TiAu₉ (space group C2/m)
functional: hybrid DFT (HSE06)
N(E) within ~0.4 eV of E_F: 0.337 states/eV per atom

Mg₂Ir₅B₂As (space group P4/mbm), neutral As on the Mg site, simulation box of 40 atoms
functional: DFT (r2SCAN)
N(E) within ~0.4 eV of E_F: 0.272 states/eV per atom

Y₇Rh₃ (space group P6₃mc), Lu atom occupying an Y lattice site (site 1 of 3), 1/28 substitution
functional: r²SCAN+SOC
N(E) within ~0.4 eV of E_F: 1.009 states/eV per atom

Rh₂AgSe₄ (space group I4₁/amd), neutral Rh on the Ag site, simulation box of 28 atoms
functional: SCAN+rVV10
N(E) within ~0.4 eV of E_F: 0.458 states/eV per atom

Ca4MgIn3 (space group R-3m), Ge substituting for In (14-fold site), 1 in 12
functional: hybrid DFT (HSE06)
N(E) within ~0.4 eV of E_F: 0.368 states/eV per atom

Sc₅Ga₃ (space group C2/m), Hf atom occupying a Sc lattice site (site 3 of 4), 1/20 substitution
functional: r²SCAN+SOC
N(E) within ~0.4 eV of E_F: 0.794 states/eV per atom

UNi4Al (space group F-43m), neutral U-on-Ni antisite, 24-atom cell
functional: hybrid DFT (HSE06)
N(E) within ~0.4 eV of E_F: 0.640 states/eV per atom

Y₂ZrP₃ (space group I4/mmm)
functional: DFT-LDA
remark: doubtful: the average over energy may be far from the value at the Fermi level itself, and can even change the other way
N(E) within ~0.4 eV of E_F: 0.288 states/eV per atom